Simulation summary

| compound | space group | system | method | result |
|---|---|---|---|---|
| ScTiO | P4/nmm, No. 129 | (001) face | DFT (r2SCAN) | E<sub>surf</sub> 1.1 J m-2 |
| Ca<sub>5</sub>Pd<sub>6</sub>Ge<sub>6</sub> | Im-3m, No. 229 | - | DFT (r2SCAN) | net magnetic moment μ 0.0 μB per atom |